Simulation summary

According to PBEsol on HSE06 geometries, Cl on C's site in C (Fd-3m) (charge +2, spin 1/2, about C3v symmetry, nucleus: C with 4 C at 1.51 to 1.55 Å, 4.29 Å from the atom with the most spin, mean of 3 alike) has an isotropic ¹³C hyperfine coupling a of 10.8 MHz, an axial ¹³C hyperfine coupling b (A∥ = a + 2b) of 0.54 MHz and a net spin on the atom (in its Voronoi cell) of 0.008 electrons.
According to DD-PBE0 on HSE06 geometries, V_Si in 4H-carborundum (4H polytype, charge -3, spin 1/2, on the quasi-cubic site of Si, about Cs symmetry, nucleus: C with 3 Si at 1.83 to 1.84 Å, with the most spin) has an isotropic ¹³C hyperfine coupling a of 101 MHz, an axial ¹³C hyperfine coupling b (A∥ = a + 2b) of 54.3 MHz and a net spin on the atom (in its Voronoi cell) of 0.616 electrons.